DFT results

C6K2Pt2Zn3 (space group P-3m1, no. 164); r²SCAN+rVV10, with faces that a learned potential relaxed and DFT didn't; formation energy of a 5 nm particle, from slabs that a learned potential relaxed and DFT didn't: -0.015 eV per atom
Ge8Si7Sn15TcTe (space group P1, no. 1); r2SCAN; volume: 28 Å³/atom
Cu3HRh (0001) (space group P6_3mc, no. 186); RPBE; adsorption energy of C by RPBE: 2.37 eV
Ir3Os3Re (12-30) (space group P6_3/m, no. 176); r2SCAN; work function: 5.2 eV
Fe8Li4Mo (space group I4/m, no. 87); r2SCAN; largest atomic moment: 2.88 μB; magnetisation: 1.37 T; size of the spin polarisation at Fermi level: 20 %; lead of parallel spins over the best other order: 36 meV per magnetic atom
GaGeIn3Te4 (space group Pa-3, no. 205); r²SCAN+rVV10; bulk modulus: 28 GPa
AlCu4Sc (1 1 1) (space group F-43m, no. 216); RPBE; adsorption energy of C by RPBE: 2.66 eV
NaIn5Se8 (space group F-43m); HSE06; computed band gap: 0.5 eV
CdPbPdPt (1 3 1) (space group Cmcm, no. 63); r2SCAN; work function: 4.4 eV
Ni2Pt7 (space group P-31m), (0001) surface, slab: large; RPBE; adsorption energy of H by RPBE: -0.11 eV; adsorption energy of S by RPBE: -0.85 eV; adsorption energy of H less that of S by RPBE: 0.74 eV
Cu6Ga4HfZn2 (space group Immm, no. 71); r2SCAN; density: 9.10 g/cm³; energy above competing phases: 0 meV/atom; cohesive energy: 3.60 eV/atom; states at Fermi level: 0.27 per eV per atom
CN4Ti5 (3 1 0) (space group I4/m, no. 87); r2SCAN; surface energy: 1.6 J/m2
Be6CsP15Si9 (space group Cmcm, no. 63); r²SCAN+rVV10; density: 2.66 g/cm³; energy above competing phases: 17 meV/atom; cohesive energy: 4.31 eV/atom
CdO2Rb2 (space group P-62m, no. 189); r2SCAN; volume: 24 Å³/atom
FNb2O7Ta (space group Pmmn, no. 59); r2SCAN; formation energy: -3.0 eV/atom
AlBiO6RhY (space group P-1, no. 2); r2SCAN; shear modulus: 83 GPa; Young's modulus: 220 GPa
N3PaSr2 (space group C2/m, no. 12), neutral N monovacancy (V_N), in the nitrogen-rich limit; r²SCAN+rVV10; formation energy: 3.8 eV
CsNa2TaP8 (space group P4/nnc); HSE06; computed least direct gap: 2.80 eV
Hf2(CN2)N2 (space group P-3m1), (10-11) surface; r2SCAN; adsorption energy of whole H2 in r2SCAN: -0.13 eV
InGa2As3 (space group Cmc21); r²SCAN+rVV10; formation energy: -0.4 eV/atom
STeW (space group Pnnm, no. 58); the study of doping limits (r²SCAN+rVV10, against HSE06's band edges); p-type doping limit above the valence-band top: -1.16 eV; n-type doping limit below the conduction-band bottom: -1.02 eV
CdHgMg2Se4 (space group I-42m, no. 121), interstitial H atom (H_i); r²SCAN+rVV10, against HSE06's band edges; defect's deepest level, from the nearer band edge: 0.25 eV; defect's donor level, below the conduction-band bottom: 0.25 eV; defect's acceptor level, above the valence-band top: 1.73 eV; formation energy of interstitial H⁺ at the valence-band top: 0.24 eV
BeFe2Ir4Mg (1 1 1) (space group I4_1/amd, no. 141); r2SCAN; surface energy: 2.6 J/m2
La3N6Nb2 (space group I4/mmm, no. 139); r2SCAN; bulk modulus: 165 GPa
Si35C37 (space group P-4m2); r2SCAN; bulk modulus: 230 GPa
monoclinic BaBiO3 (1 0 0) (space group C2/m, no. 12); r2SCAN; work function: 3.0 eV
Ca3N2 (space group C2/m, no. 12); HSE06; computed least direct gap: 1.30 eV; vs measured: Ca3N2 (α, anti-bixbyite, Ia-3): band gap 1.55 eV
LiCu2TaTe4 (space group P-42m); HSE06; computed band gap: 1.6 eV
O6Si2Ti (space group Pbcn, no. 60); HSE06; computed least direct gap: 5.27 eV; density: 3.22 g/cm³
ordered Ti3In0.5Ga0.5 (space group Pm-3, no. 200); PBEsol; bulk modulus: 122 GPa
Ta5Zn (0 0 1) (space group P2_1/m, no. 11); r2SCAN (remark: on (001), nearest to Zn); barrier to splitting gaseous H2O in r2SCAN: 0.54 eV; barrier to splitting adsorbed H2O in r2SCAN: 0.93 eV; transition-state energy for splitting H2O in r2SCAN: 0.54 eV
Bi2O2(TeO3) (space group Aem2), interstitial H; the study of a defect in DD-RSH-CAM (with r²SCAN+rVV10's lattice and size correction); defect's acceptor level by DD-RSH-CAM, above the valence-band top: 3.65 eV; defect's deepest level by DD-RSH-CAM, from the nearer band edge: 0.43 eV; interstitial hydrogen's donor level below the conduction-band bottom, by DD-RSH-CAM: 0.43 eV; formation energy of interstitial H⁺ at the valence-band top, from H2 gas, by DD-RSH-CAM: -2.35 eV